Task: estimate the r2SCAN meta-GGA result for an O vacancy with added H near the interface of amorphous HfO2 on amorphous In3GaZn2O8 (0.5 Å into the amorphous In3GaZn2O8 from interface 2) (remark: one site in one model; the defect moves or rebonds away from this site; a lower structure may be missing; the passivant doesn't stay bonded at the defect; includes a wider rearrangement of the stack; not checked against measurements).
Answer: E_bind (> 0 if bound) relative to interstitial H 6.3 Å into amorphous In₃GaZn₂O₈, E_F at VBM (a-In₃GaZn₂O₈) -0.16 eV, binding energy (positive if bound) relative to interstitial H 6.3 Å into the amorphous In₃GaZn₂O₈, Fermi level at mid-gap of amorphous In₃GaZn₂O₈ -0.16 eV and E_B, positive when bound, relative to interstitial H 6.3 Å deep in amorphous In₃GaZn₂O₈, E_F = E_CBM of amorphous In₃GaZn₂O₈ -0.16 eV